DFT results

Within DFT-r2SCAN, Mg3Hg (space group R32) is found to have a ΔHf of -0.14 eV per atom. As measured, Mg3Hg (phase not stated) has a formation enthalpy of -84.5 kJ/mol (298 K, Knudsen effusion mass spectrometry).
Within r²SCAN+rVV10, Ba6SnO2 (space group C2/m, monoclinic) is found to have a ΔHf of -1.45 eV per atom.
Ta6Mo2Rh (space group C2/m, monoclinic) was studied in DFT-r2SCAN, where its ΔHf equals -0.29 eV per atom.
MnHf3Se8 (space group R-3m, rhombohedral) was studied in r²SCAN+rVV10, where its ΔHf equals -1.28 eV per atom.
Within DFT-r2SCAN, Ca4HfNb3N8 (space group R-3m, rhombohedral) is found to have a ΔHf of -1.48 eV per atom.
Within DFT-r2SCAN, PaTiO4Cl (space group C2/m, monoclinic) is found to have a ΔHf of -3.30 eV per atom.
Ni9GaAs2 (space group P4/mmm) was studied in DFT-r2SCAN, where its ΔHf equals -0.19 eV per atom.
Cu3GaF8 (space group P21) was studied in r²SCAN+U, where its ΔHf equals -2.08 eV per atom.
Within r²SCAN+U+rVV10, TlGeVI6 (space group P312, trigonal) is found to have a ΔHf of -0.48 eV per atom.
K3Mn2O8 (space group R-3m, rhombohedral) was studied in r²SCAN+U, where its ΔHf equals -1.55 eV per atom.
Sc5Sn2Bi2 (space group Cmce, orthorhombic) was studied in DFT-r2SCAN, where its ΔHf equals -0.79 eV per atom.
Within r²SCAN+U+rVV10, Cs3K3MnCl8 (space group R-3m, rhombohedral) is found to have a ΔHf of -2.10 eV per atom.
Within DFT-r2SCAN, GdCo3P2 (space group Pmmn, orthorhombic) is found to have a ΔHf of -0.85 eV per atom.
Within DFT-r2SCAN, SrIrPtGa2 (space group P4/nmm) is found to have a ΔHf of -0.81 eV per atom.
Mg2PtSi2 (space group C2/m, monoclinic) was studied in DFT-r2SCAN, where its ΔHf equals -0.53 eV per atom.
Within r²SCAN+rVV10, DyIBr2 (space group C2/m, monoclinic) is found to have a ΔHf of -1.96 eV per atom.
Within DFT-r2SCAN, SrRh2B2 (space group Fddd, orthorhombic) is found to have a ΔHf of -0.65 eV per atom.
La3Co2Ga2 (space group Immm, orthorhombic) was studied in DFT-r2SCAN, where its ΔHf equals -0.33 eV per atom.
Within DFT-r2SCAN, ZnSnWO6 (space group P-31c) is found to have a ΔHf of -1.94 eV per atom.
TiVSi (space group Pnma) was studied in DFT-r2SCAN, where its ΔHf equals -0.71 eV per atom.
TaV2P (space group Cmcm) was studied in DFT-r2SCAN, where its ΔHf equals -0.78 eV per atom.
Within r²SCAN+rVV10, Rb4BeSb2 (space group R-3m, rhombohedral) is found to have a ΔHf of -0.47 eV per atom.
CsRbK2OCl2 (space group I4mm, tetragonal) was studied in r²SCAN+rVV10, where its ΔHf equals -1.82 eV per atom.
ScFePt6 (space group P4/mmm) was studied in DFT-r2SCAN, where its ΔHf equals -0.70 eV per atom.
Fe8Co2Zn (space group C2/m) was studied in DFT-r2SCAN, where its ΔHf equals -0.06 eV per atom.
Within DFT-r2SCAN, NiAgAu4 (space group P4/mmm) is found to have a ΔHf of 0.01 eV per atom.
Within r²SCAN+rVV10, C14H18BrNO3S (space group P-1, triclinic) is found to have a ΔHf of -0.17 eV per atom.
K2NaZnB5O10 (space group C2/c, monoclinic) was studied in DFT-r2SCAN, where its ΔHf equals -2.44 eV per atom.
Mg30CrSnO32 (space group P4/mmm, tetragonal) was studied in r²SCAN+U, where its ΔHf equals -2.89 eV per atom.
MgZr2Ni9 (space group P4/mmm, tetragonal) was studied in DFT-r2SCAN, where its ΔHf equals -0.29 eV per atom.
Within DFT-r2SCAN, Zr3Rh2PdZn3 (space group P-62m) is found to have a ΔHf of -0.68 eV per atom.
LiAc(CO3)2 (space group C2/c) was studied in DFT-r2SCAN, where its ΔHf equals -2.37 eV per atom.